DFT results

AlSc2GaN4 in P2/m / r2SCAN / calculated energy gap: 1.5 eV
Ru2Rh3CoAl6 in I4/mmm, neutral antisite Ru on the Al sublattice (next to 4 Rh and 4 Ru), pure-element reservoirs, 24-atom supercell / HSE06 (remark: doubtful: it includes the strain energy of another functional's geometry) / formation enthalpy: 2.5 eV
Y2ScCu3 (110) in P4/mmm, slab thickness = 9.5 Å / r2SCAN / surface energy γ: 1.2 J/m²
LaPt2PdSi2 in P-3m1 / PET-OMAD-S (machine-learned potential) / formation energy per atom: -1.0 eV atom⁻¹
CaRhBi (100) in Pnma, slab thickness = 7.3 Å / PBEsol / E_vac − EF: 3.9 eV
Ti8Si2C3N in Cm / HSEsol / calculated energy gap: 0.0 eV
GdAlO3 perovskite / r2SCAN / max. atomic spin moment ms: 6.926 μ_B [observed: ordered moment = 6.1 μB (for Gd, below 0.83 of the Néel temperature, neutron diffraction)]
PdCu8, (100)-cut slab, ~12 Å thick ({110} of the parent cubic lattice) / r2SCAN / E_vac − EF: 4.5 eV